Calculated properties

Formula, System, Functional, Remark, Formation energy referenced to gas-phase H2 [eV], Change in E_ads with respect to the pristine surface (positive = less strongly bound) [eV]
H* on Ru(0001) with 11.8 pre-adsorbed F* per nm², A = 1.02 nm², rev-vdW-DF2, this method missed its lab check on clean surfaces, 0.18, 0.79